Relaxed structures from a DFT study of W substituting for Al at the coincidence interface of Al3Sc(111) with N-terminated TiN(111)

They can include metastable forms and reference structures, such as a clean host or a free molecule. Learned potentials proposed many of the starting structures, and made any amorphous part.

A periodic cell (Al53N48Sc18Ti36W), relaxed in r2SCAN with the first 36 atoms held:
156
Lattice="8.6688 5.0049 0 -8.6688 5.0049 0 2.8896 -1.6683 21.8474" pbc="T T T"
Ti 1.438 -0.829 17.757
Ti -2.889 1.67 17.79
Ti -0.014 1.67 17.79
Ti 2.89 1.67 17.79
Ti 5.765 1.67 17.79
Ti -4.341 4.185 17.79
Ti -1.451 4.177 17.757
Ti 1.438 4.185 17.79
Ti 4.328 4.176 17.757
Ti 7.218 4.185 17.79
Ti 0.001 6.675 17.79
Ti 2.876 6.675 17.79
N 0.024 -0.012 19.089
N 2.853 -0.012 19.089
N -1.451 2.543 19.089
N 4.328 2.543 19.089
N -2.866 4.993 19.089
N -0.037 4.993 19.089
N 2.913 4.993 19.089
N 5.742 4.993 19.089
N 1.438 7.548 19.089
N -4.341 2.508 19.23
N 1.438 2.508 19.23
N 7.218 2.508 19.23
Al 1.438 0.788 20.223
Al -5.83 3.368 20.223
Al -2.852 3.368 20.223
Al -0.051 3.368 20.223
Al 2.928 3.368 20.223
Al 5.728 3.368 20.223
Al 8.707 3.368 20.223
Al -1.451 5.793 20.223
Al 4.328 5.793 20.223
Sc -1.451 0.84 20.412
Sc 4.328 0.84 20.412
Sc 1.438 5.845 20.412
Sc -1.452 0.846 0.827
Al 1.439 0.826 0.839
Al -5.798 3.347 0.836
Al -0.017 3.35 0.839
Al -2.889 3.352 0.839
Al 2.896 3.35 0.842
Al 5.762 3.351 0.838
Sc -4.342 5.845 0.822
Al -1.454 5.834 0.837
Sc 1.434 5.841 0.827
Al 4.327 5.835 0.84
Al 0.002 8.354 0.84
Al -2.888 1.682 3.216
Al -0.016 1.674 3.219
Al 2.892 1.67 3.205
Al -4.34 4.179 3.208
Sc -1.454 4.178 3.193
Al 1.433 4.185 3.22
Sc 4.334 4.185 3.194
Al 7.216 4.177 3.204
Al -2.896 6.678 3.207
Al -0.008 6.669 3.218
Al 2.884 6.682 3.203
Sc 1.436 9.174 3.194
Sc 1.471 2.492 5.548
Al -0.007 0.005 5.561
Sc -4.35 2.516 5.575
Al 4.333 2.511 5.579
Al -5.782 5.011 5.579
Al -2.9 5.016 5.562
Al 2.887 5.014 5.561
Al 5.787 5.036 5.557
Sc -1.46 7.523 5.577
Al 1.425 7.495 5.556
Al -1.404 2.554 5.66
Al -0.02 4.95 5.66
Al 1.412 0.914 7.949
Al -5.753 3.346 7.938
Al 2.809 3.335 7.948
Al 5.789 3.321 7.936
Al -2.787 3.356 7.902
Al -1.404 5.751 7.906
Al 4.332 5.866 7.934
Al -0.018 8.339 7.929
W 0.046 3.315 7.981
Sc -4.327 5.845 7.957
Sc 7.201 5.818 7.951
Sc 1.46 5.877 7.951
Sc -7.231 4.175 10.223
Sc -1.449 4.177 10.21
Sc 4.332 4.183 10.223
Al -0.03 1.746 10.327
Al 1.366 4.17 10.327
Al 2.935 1.647 10.405
Al -2.854 1.654 10.404
Al -4.332 4.217 10.398
Al 7.222 4.244 10.402
Al 2.829 6.646 10.399
Al -2.921 6.655 10.397
Al 0.036 6.656 10.403
N 1.462 2.5 11.428
N 7.22 2.521 11.394
N 4.323 7.511 11.394
N -0.035 0.049 11.508
N 2.92 0.021 11.533
N -1.462 2.476 11.528
N 4.337 2.475 11.532
N 0.019 5.042 11.527
N 2.836 5.018 11.508
N 5.803 5.027 11.539
N 1.442 7.485 11.539
N -2.934 5.036 11.557
Ti 1.434 0.832 12.823
Ti -5.791 3.347 12.837
Ti -2.891 3.347 12.832
Ti -0.01 3.347 12.824
Ti 5.767 3.347 12.838
Ti 8.668 3.349 12.827
Ti 2.891 3.353 12.822
Ti -1.45 5.84 12.834
Ti 4.326 5.84 12.83
Ti -1.44 0.838 12.854
Ti 4.32 0.846 12.865
Ti 1.447 5.84 12.853
N -1.45 4.178 14.049
N 1.438 -0.827 14.052
N -2.899 1.678 14.061
N -0.002 1.68 14.062
N 2.873 1.681 14.065
N 5.778 1.679 14.067
N -4.341 4.172 14.068
N 1.438 4.172 14.063
N 4.328 4.178 14.052
N 7.22 4.172 14.066
N -0.011 6.682 14.062
N 2.889 6.682 14.066
Ti -0.006 0.008 15.31
Ti 2.884 0.006 15.314
Ti -4.342 2.507 15.313
Ti -1.452 2.51 15.309
Ti 1.438 2.509 15.304
Ti 4.328 2.509 15.313
Ti 7.218 2.513 15.313
Ti -2.895 5.012 15.307
Ti -0.007 5.013 15.311
Ti 2.883 5.011 15.311
Ti 5.773 5.013 15.306
Ti 1.439 7.514 15.304
N -1.451 0.841 16.568
N 1.439 0.849 16.554
N 4.329 0.84 16.569
N -5.78 3.339 16.556
N -2.902 3.34 16.555
N 0 3.34 16.552
N 2.877 3.34 16.555
N 5.779 3.341 16.555
N 8.658 3.34 16.554
N 1.438 5.846 16.568
N -1.451 5.853 16.554
N 4.328 5.851 16.554

A periodic cell (Al53N48Sc18Ti36W), relaxed in r2SCAN with the first 36 atoms held:
156
Lattice="8.6688 5.0049 0 -8.6688 5.0049 0 2.8896 -1.6683 21.8474" pbc="T T T"
Ti 1.438 -0.829 17.757
Ti -2.889 1.67 17.79
Ti -0.014 1.67 17.79
Ti 2.89 1.67 17.79
Ti 5.765 1.67 17.79
Ti -4.341 4.185 17.79
Ti -1.451 4.177 17.757
Ti 1.438 4.185 17.79
Ti 4.328 4.176 17.757
Ti 7.218 4.185 17.79
Ti 0.001 6.675 17.79
Ti 2.876 6.675 17.79
N 0.024 -0.012 19.089
N 2.853 -0.012 19.089
N -1.451 2.543 19.089
N 4.328 2.543 19.089
N -2.866 4.993 19.089
N -0.037 4.993 19.089
N 2.913 4.993 19.089
N 5.742 4.993 19.089
N 1.438 7.548 19.089
N -4.341 2.508 19.23
N 1.438 2.508 19.23
N 7.218 2.508 19.23
Al 1.438 0.788 20.223
Al -5.83 3.368 20.223
Al -2.852 3.368 20.223
Al -0.051 3.368 20.223
Al 2.928 3.368 20.223
Al 5.728 3.368 20.223
Al 8.707 3.368 20.223
Al -1.451 5.793 20.223
Al 4.328 5.793 20.223
Sc -1.451 0.84 20.412
Sc 4.328 0.84 20.412
Sc 1.438 5.845 20.412
Sc -1.456 0.843 0.822
Al 1.434 0.833 0.843
Al -5.798 3.349 0.84
Al -2.891 3.35 0.841
Al -0.02 3.351 0.837
Al 2.887 3.351 0.843
Al 5.76 3.352 0.836
Sc -4.346 5.847 0.824
Al -1.454 5.837 0.839
Sc 1.433 5.847 0.823
Al 4.324 5.836 0.84
Al 0.001 8.357 0.839
Al -2.897 1.672 3.21
Al -0.017 1.675 3.207
Al 2.882 1.675 3.214
Sc -7.234 4.181 3.193
Al -4.347 4.179 3.212
Sc -1.459 4.181 3.193
Al 1.431 4.184 3.208
Sc 4.323 4.175 3.193
Al 7.215 4.187 3.212
Al -2.902 6.683 3.21
Al -0.005 6.68 3.211
Al 2.873 6.677 3.211
Al -0.015 0.023 5.562
Al -1.458 2.505 5.564
Sc 1.422 2.518 5.577
Al 4.315 2.513 5.583
Al -5.799 5.021 5.583
Al -2.909 5.019 5.57
Al -0.008 5.017 5.565
Al 2.864 5.009 5.563
Al 5.774 5.015 5.561
Sc -1.448 7.524 5.583
Al 1.436 7.512 5.561
Sc 4.321 7.507 5.585
Al -2.911 3.334 7.946
Al 0.007 3.336 7.948
Al 5.801 3.338 7.93
Sc -4.33 5.84 7.942
Al 4.31 5.837 7.931
Sc 7.196 5.848 7.939
Al -1.451 5.865 7.946
Sc 1.425 5.864 7.938
Al 2.903 8.325 7.932
Al -0.006 8.367 7.929
Al 1.464 0.912 8.021
Al 2.836 3.287 8.022
Sc -7.228 4.182 10.21
Sc -1.419 4.16 10.222
Sc 4.326 4.177 10.209
W 2.917 1.66 10.321
Al -2.842 1.644 10.409
Al 0.005 1.648 10.374
Al -4.328 4.232 10.377
Al 1.469 4.184 10.374
Al 7.22 4.227 10.407
Al -2.934 6.644 10.378
Al 0.049 6.65 10.409
Al 2.843 6.655 10.404
N -4.329 2.505 11.39
N 7.23 2.505 11.391
N -1.454 2.465 11.544
N 1.359 2.556 11.523
N -2.915 5.024 11.523
N 0.032 5.039 11.543
N 2.854 5.037 11.541
N 5.818 5.035 11.549
N 8.628 5.027 11.541
N 1.442 7.467 11.549
N 2.913 -0.054 11.574
N 4.399 2.515 11.574
Ti 1.458 0.841 12.779
Ti 4.314 0.85 12.811
Ti -2.895 3.349 12.831
Ti -0.002 3.342 12.835
Ti 2.895 3.325 12.775
Ti 5.759 3.349 12.825
Ti 8.675 3.343 12.838
Ti -5.794 3.352 12.824
Ti -1.455 5.842 12.832
Ti 4.336 5.836 12.84
Ti -1.443 0.856 12.874
Ti 1.43 5.831 12.873
N -1.449 4.177 14.05
N 1.437 -0.821 14.054
N -2.903 1.678 14.069
N 0.006 1.671 14.073
N 2.878 1.678 14.051
N 5.773 1.671 14.067
N -4.337 4.179 14.068
N 1.448 4.168 14.074
N 4.321 4.175 14.054
N 7.212 4.167 14.06
N -0.012 6.684 14.068
N 2.889 6.69 14.06
Ti 2.886 0.005 15.309
Ti -1.463 2.512 15.316
Ti 1.434 2.511 15.309
Ti 4.331 2.507 15.309
Ti 7.229 2.51 15.324
Ti -2.887 5.007 15.325
Ti -0.015 5.021 15.319
Ti 2.884 5.016 15.322
Ti 5.779 5.013 15.314
Ti 8.656 5.007 15.324
Ti 1.439 7.509 15.316
Ti 4.334 7.505 15.324
N -1.449 0.842 16.573
N 1.44 0.848 16.555
N 4.328 0.841 16.57
N -5.778 3.337 16.557
N -2.905 3.342 16.561
N -0.002 3.34 16.556
N 2.878 3.336 16.554
N 5.782 3.34 16.557
N 8.661 3.34 16.558
N 1.44 5.843 16.573
N 4.33 5.849 16.558
N -1.454 5.855 16.561

A periodic cell (Al53N48Sc18Ti36W), relaxed in r2SCAN with the first 36 atoms held:
156
Lattice="8.6688 5.0049 0 -8.6688 5.0049 0 2.8896 -1.6683 21.8474" pbc="T T T"
Ti 1.438 -0.829 17.757
Ti -2.889 1.67 17.79
Ti -0.014 1.67 17.79
Ti 2.89 1.67 17.79
Ti 5.765 1.67 17.79
Ti -4.341 4.185 17.79
Ti -1.451 4.177 17.757
Ti 1.438 4.185 17.79
Ti 4.328 4.176 17.757
Ti 7.218 4.185 17.79
Ti 0.001 6.675 17.79
Ti 2.876 6.675 17.79
N 0.024 -0.012 19.089
N 2.853 -0.012 19.089
N -1.451 2.543 19.089
N 4.328 2.543 19.089
N -2.866 4.993 19.089
N -0.037 4.993 19.089
N 2.913 4.993 19.089
N 5.742 4.993 19.089
N 1.438 7.548 19.089
N -4.341 2.508 19.23
N 1.438 2.508 19.23
N 7.218 2.508 19.23
Al 1.438 0.788 20.223
Al -5.83 3.368 20.223
Al -2.852 3.368 20.223
Al -0.051 3.368 20.223
Al 2.928 3.368 20.223
Al 5.728 3.368 20.223
Al 8.707 3.368 20.223
Al -1.451 5.793 20.223
Al 4.328 5.793 20.223
Sc -1.451 0.84 20.412
Sc 4.328 0.84 20.412
Sc 1.438 5.845 20.412
Sc -1.453 0.841 0.829
Al 1.436 0.83 0.844
Al -5.796 3.347 0.845
Al -2.888 3.348 0.846
Al -0.019 3.351 0.84
Al 2.89 3.352 0.844
Al 5.764 3.351 0.844
Sc -4.341 5.846 0.832
Al -1.451 5.836 0.845
Sc 1.436 5.847 0.828
Al 4.327 5.835 0.843
Al 0.003 8.356 0.842
Al -0.015 1.674 3.211
Al 2.889 1.67 3.218
Sc -7.223 4.184 3.207
Al -4.342 4.184 3.221
Sc -1.462 4.182 3.21
Al 1.433 4.185 3.212
Sc 4.326 4.166 3.207
Al 7.218 4.179 3.215
Al -2.904 6.675 3.222
Al -0.001 6.681 3.22
Al 2.882 6.679 3.214
Al 5.773 6.675 3.219
Al -0.003 0.007 5.579
Al -1.456 2.515 5.586
Sc 1.419 2.522 5.561
Al 4.328 2.488 5.598
Al -5.767 5.025 5.597
Al -2.915 5.023 5.606
Al -0.014 5.012 5.586
Al 2.884 5.01 5.58
Al 5.765 5.003 5.585
Sc -1.442 7.518 5.591
Al 1.442 7.527 5.587
Sc 4.33 7.505 5.591
W -4.317 5.827 7.803
Al 1.492 0.824 7.891
Al 2.924 3.309 7.895
Al 4.326 5.87 7.939
Al -0.026 8.341 7.94
Al 0.025 3.326 7.958
Al 5.756 3.265 7.964
Al -5.729 3.398 7.96
Al -2.942 3.385 7.962
Sc 7.207 5.841 7.95
Al -1.512 5.863 7.959
Sc 1.435 5.861 7.951
Sc -1.433 4.169 10.207
Sc 4.348 4.232 10.217
Sc 1.401 9.143 10.217
Sc 2.9 1.667 10.264
Al -4.324 4.183 10.339
Al -2.889 6.667 10.339
Al -0.058 1.642 10.397
Al -2.857 1.677 10.398
Al 1.442 4.243 10.396
Al 7.203 4.211 10.398
Al 0.013 6.649 10.398
Al 2.846 6.678 10.398
N -4.337 2.503 11.426
N 7.229 2.513 11.43
N 2.921 -0.039 11.504
N -1.458 2.472 11.544
N 4.388 2.501 11.503
N 1.37 2.551 11.461
N -2.927 5.032 11.47
N 0.025 5.039 11.545
N 2.852 5.047 11.546
N 5.813 5.046 11.549
N 8.617 5.024 11.547
N 1.432 7.467 11.55
Ti 1.452 0.835 12.8
Ti 4.323 0.845 12.805
Ti 0.003 3.339 12.827
Ti 2.896 3.335 12.799
Ti 5.755 3.338 12.824
Ti 8.668 3.347 12.838
Ti -5.788 3.362 12.824
Ti -2.892 3.355 12.825
Ti -1.458 5.836 12.826
Ti 4.328 5.839 12.839
Ti -1.451 0.84 12.87
Ti 1.439 5.846 12.87
N -1.456 4.18 14.049
N 1.439 -0.826 14.051
N -2.902 1.681 14.066
N 0.002 1.676 14.067
N 2.881 1.676 14.051
N 5.776 1.675 14.06
N -4.339 4.175 14.061
N 1.441 4.169 14.068
N 4.327 4.177 14.051
N 7.218 4.171 14.07
N -0.015 6.683 14.067
N 2.889 6.683 14.069
Ti 0.001 0.01 15.314
Ti 2.887 0.007 15.304
Ti -1.458 2.517 15.313
Ti 1.437 2.51 15.308
Ti 4.33 2.506 15.304
Ti 7.224 2.513 15.315
Ti -2.903 5.015 15.31
Ti -0.016 5.014 15.312
Ti 2.884 5.003 15.312
Ti 5.777 5.01 15.316
Ti 1.441 7.511 15.315
Ti 4.329 7.507 15.316
N -1.448 0.842 16.569
N 1.444 0.849 16.554
N 4.326 0.842 16.569
N -5.779 3.34 16.555
N -2.904 3.343 16.554
N 0 3.339 16.554
N 2.879 3.335 16.554
N 5.778 3.339 16.554
N 8.658 3.341 16.555
N 1.439 5.842 16.569
N -1.455 5.853 16.554
N 4.328 5.85 16.555

A slab (Al53N48Sc18Ti36W), relaxed in r2SCAN with the first 36 atoms held:
156
Lattice="8.6688 5.0049 0 -8.6688 5.0049 0 0 0 33.49" pbc="T T F"
Ti -2.889 1.67 12.505
Ti -0.014 1.67 12.505
Ti 2.89 1.67 12.505
Ti -7.231 4.176 12.472
Ti -4.341 4.185 12.505
Ti -1.452 4.176 12.472
Ti 1.438 4.185 12.505
Ti 4.328 4.176 12.472
Ti 7.217 4.185 12.505
Ti -2.904 6.675 12.505
Ti 0.001 6.675 12.505
Ti 2.876 6.675 12.505
N -1.452 2.543 13.804
N 4.328 2.543 13.804
N -8.645 4.993 13.804
N -5.816 4.993 13.804
N -2.866 4.993 13.804
N -0.037 4.993 13.804
N 2.913 4.993 13.804
N 5.742 4.993 13.804
N 1.438 7.548 13.804
N -4.341 2.508 13.945
N 1.438 2.508 13.945
N -1.451 7.513 13.945
Al -5.83 3.368 14.939
Al -2.852 3.368 14.939
Al -0.051 3.368 14.939
Al 2.928 3.368 14.939
Al 5.728 3.368 14.939
Al -7.231 5.793 14.939
Al -1.451 5.793 14.939
Al 4.328 5.793 14.939
Al 0.038 8.373 14.939
Sc -1.452 0.84 15.127
Sc -4.341 5.845 15.127
Sc 1.438 5.845 15.127
N -0.006 0.004 6.503
N -4.341 2.507 6.505
N -1.451 2.507 6.503
N 1.439 2.507 6.504
N 4.328 2.507 6.503
N -5.786 5.009 6.503
N -2.896 5.009 6.503
N -0.007 5.009 6.503
N 2.884 5.009 6.503
N 5.773 5.009 6.503
N -1.451 7.512 6.505
N 1.439 7.512 6.503
Ti -1.451 0.839 7.331
Ti 1.439 0.838 7.333
Ti -5.786 3.341 7.333
Ti -2.895 3.341 7.333
Ti -0.006 3.341 7.332
Ti 2.884 3.341 7.333
Ti 5.773 3.341 7.333
Ti -4.341 5.843 7.331
Ti -1.451 5.843 7.333
Ti 1.439 5.844 7.331
Ti 4.328 5.843 7.333
Ti -0.006 8.346 7.333
N -2.896 1.673 8.868
N -0.007 1.673 8.868
N 2.884 1.673 8.869
N -7.23 4.176 8.867
N -4.341 4.176 8.869
N -1.451 4.176 8.867
N 1.439 4.176 8.869
N 4.328 4.176 8.867
N 7.218 4.176 8.869
N -2.896 6.678 8.869
N -0.006 6.678 8.868
N 2.883 6.678 8.868
Ti -0.008 0.007 10.025
Ti -4.34 2.508 10.033
Ti -1.451 2.506 10.025
Ti 1.438 2.508 10.033
Ti 4.328 2.506 10.025
Ti -5.783 5.011 10.025
Ti -2.897 5.012 10.025
Ti -0.004 5.011 10.025
Ti 2.882 5.012 10.025
Ti 5.775 5.011 10.025
Ti -1.451 7.513 10.034
Ti 1.439 7.511 10.025
N -1.451 0.84 11.29
N 1.438 0.845 11.277
N -5.781 3.34 11.277
N -2.9 3.339 11.277
N -0.002 3.34 11.277
N 2.879 3.339 11.277
N 5.777 3.34 11.277
N -4.341 5.845 11.29
N -1.451 5.849 11.277
N 1.438 5.845 11.29
N 4.328 5.849 11.277
N -0.01 8.345 11.277
Al -2.905 1.681 17.402
Al 0.004 1.685 17.396
Al 2.873 1.682 17.403
Sc -7.228 4.181 17.388
Al -4.34 4.163 17.401
Sc -1.451 4.179 17.382
Al 1.436 4.162 17.396
Sc 4.326 4.174 17.388
Al -2.885 6.687 17.402
Al -0.014 6.687 17.403
Al 2.895 6.687 17.399
Al -1.451 9.17 17.399
Sc 1.431 2.514 19.747
Al 0.002 0.014 19.774
Al -1.453 2.513 19.771
Al 4.32 2.517 19.788
Al -5.797 5.015 19.788
Al -2.896 5.013 19.768
Al -0.009 5.013 19.77
Al 2.882 5.002 19.772
Al 5.774 5.013 19.765
Sc -1.446 7.521 19.751
Al 1.44 7.514 19.765
Sc 4.324 7.507 19.752
Sc -1.452 0.844 22.126
Al -2.891 3.34 22.136
Al -0.008 3.345 22.125
Al 5.785 3.344 22.125
Sc -4.329 5.841 22.138
Al -1.442 5.847 22.139
Sc 1.438 5.849 22.125
Al 4.323 5.822 22.121
Al 2.889 8.341 22.124
Al 0.016 8.367 22.119
Al 1.472 0.889 22.215
Al 2.86 3.291 22.215
Al -2.839 1.661 24.516
Al 0.077 1.679 24.507
W 2.888 1.675 24.539
Al 1.481 4.109 24.507
Sc -1.436 4.172 24.467
Sc 4.356 4.188 24.486
Al 7.233 4.204 24.523
Al -4.355 4.262 24.535
Al 0.037 6.64 24.515
Al -2.975 6.653 24.536
Al 2.869 6.656 24.526
Sc 1.443 9.159 24.485
Al -5.695 5.013 26.843
Al -4.291 7.438 26.841
Sc -1.406 7.5 26.801
Sc 4.367 7.485 26.802
Al -1.438 2.444 26.922
Sc 1.468 2.496 26.867
Al -2.875 5.002 26.941
Al 0.062 5.038 26.919
Al 2.869 5.046 27.019
Al 5.815 4.981 26.985
Al 8.629 5.012 27.021
Al 1.489 7.494 26.983

A slab (Al53N48Sc18Ti36W), relaxed in r2SCAN with the first 36 atoms held:
156
Lattice="8.6688 5.0049 0 -8.6688 5.0049 0 0 0 33.49" pbc="T T F"
Ti -2.889 1.67 12.505
Ti -0.014 1.67 12.505
Ti 2.89 1.67 12.505
Ti -7.231 4.176 12.472
Ti -4.341 4.185 12.505
Ti -1.452 4.176 12.472
Ti 1.438 4.185 12.505
Ti 4.328 4.176 12.472
Ti 7.217 4.185 12.505
Ti -2.904 6.675 12.505
Ti 0.001 6.675 12.505
Ti 2.876 6.675 12.505
N -1.452 2.543 13.804
N 4.328 2.543 13.804
N -8.645 4.993 13.804
N -5.816 4.993 13.804
N -2.866 4.993 13.804
N -0.037 4.993 13.804
N 2.913 4.993 13.804
N 5.742 4.993 13.804
N 1.438 7.548 13.804
N -4.341 2.508 13.945
N 1.438 2.508 13.945
N -1.451 7.513 13.945
Al -5.83 3.368 14.939
Al -2.852 3.368 14.939
Al -0.051 3.368 14.939
Al 2.928 3.368 14.939
Al 5.728 3.368 14.939
Al -7.231 5.793 14.939
Al -1.451 5.793 14.939
Al 4.328 5.793 14.939
Al 0.038 8.373 14.939
Sc -1.452 0.84 15.127
Sc -4.341 5.845 15.127
Sc 1.438 5.845 15.127
N -0.006 0.004 6.502
N -4.341 2.507 6.503
N -1.451 2.507 6.502
N 1.439 2.507 6.503
N 4.328 2.507 6.502
N -5.786 5.009 6.503
N -2.896 5.009 6.502
N -0.006 5.009 6.502
N 2.884 5.009 6.502
N 5.773 5.009 6.502
N -1.451 7.512 6.503
N 1.439 7.512 6.502
Ti -1.451 0.839 7.33
Ti 1.439 0.838 7.332
Ti -5.786 3.341 7.332
Ti -2.895 3.341 7.332
Ti -0.006 3.341 7.332
Ti 2.884 3.341 7.332
Ti 5.773 3.341 7.332
Ti -4.341 5.843 7.33
Ti -1.451 5.843 7.332
Ti 1.439 5.843 7.33
Ti 4.328 5.843 7.332
Ti -0.006 8.346 7.332
N -2.896 1.673 8.868
N -0.007 1.673 8.868
N 2.884 1.673 8.868
N -7.23 4.176 8.867
N -4.341 4.176 8.868
N -1.451 4.176 8.866
N 1.439 4.176 8.868
N 4.328 4.176 8.867
N 7.218 4.176 8.868
N -2.896 6.678 8.868
N -0.006 6.678 8.868
N 2.883 6.678 8.868
Ti -0.008 0.007 10.025
Ti -4.34 2.508 10.033
Ti -1.451 2.506 10.025
Ti 1.439 2.508 10.033
Ti 4.328 2.506 10.025
Ti -5.783 5.011 10.025
Ti -2.897 5.012 10.024
Ti -0.004 5.011 10.025
Ti 2.882 5.012 10.025
Ti 5.775 5.011 10.025
Ti -1.451 7.513 10.033
Ti 1.439 7.511 10.025
N -1.451 0.84 11.29
N 1.438 0.844 11.277
N -5.782 3.34 11.276
N -2.9 3.34 11.276
N -0.003 3.34 11.276
N 2.879 3.34 11.277
N 5.777 3.34 11.276
N -4.341 5.845 11.29
N -1.451 5.849 11.277
N 1.438 5.845 11.29
N 4.328 5.849 11.277
N -0.01 8.345 11.277
Al -2.907 1.683 17.4
Al 0.004 1.681 17.399
Al 2.873 1.682 17.401
Sc -7.232 4.176 17.384
Al -4.341 4.165 17.399
Sc -1.449 4.176 17.388
Al 1.439 4.165 17.398
Sc 4.329 4.18 17.382
Al 7.217 4.167 17.402
Al -2.886 6.687 17.401
Al -0.017 6.688 17.4
Al 2.891 6.687 17.402
Sc 1.438 2.51 19.746
Al -0.002 0.008 19.773
Sc -4.343 2.512 19.753
Al -1.453 2.51 19.773
Al 4.328 2.513 19.767
Al -5.788 5.014 19.766
Al -2.893 5.011 19.768
Al -0.007 5.013 19.772
Al 2.886 5.009 19.772
Al 5.77 5.012 19.774
Sc -1.453 7.515 19.754
Al 1.439 7.518 19.774
Al 1.435 0.84 22.134
Al -5.784 3.35 22.137
Al -2.906 3.345 22.135
Al -0.011 3.348 22.122
Al 5.771 3.341 22.138
Al 2.884 3.351 22.133
Al 4.33 5.839 22.136
Sc 7.215 5.839 22.134
Sc -4.347 5.853 22.119
Al -1.455 5.857 22.137
Sc 1.444 5.855 22.132
Al 0.002 8.352 22.134
Al -0.029 1.646 24.534
Sc -7.221 4.189 24.491
Sc -1.446 4.178 24.471
Al 1.456 4.216 24.533
Sc 4.326 4.17 24.49
Al 7.216 4.177 24.527
Al 5.804 6.647 24.523
Al -5.764 6.671 24.508
Al 0.041 6.673 24.522
Al 2.888 6.685 24.527
Al -4.298 4.233 24.572
Al -2.918 6.62 24.573
Sc 1.464 2.496 26.808
W -2.829 4.976 26.779
Sc -4.31 2.515 26.853
Al -5.615 5.036 26.909
Al -4.273 7.364 26.913
Sc -1.435 7.489 26.853
Al -0.036 0.053 26.965
Al -1.455 2.549 26.971
Al -0.039 4.999 26.971
Al 2.832 5.017 26.965
Al 5.812 5.003 26.956
Al 1.468 7.486 26.954
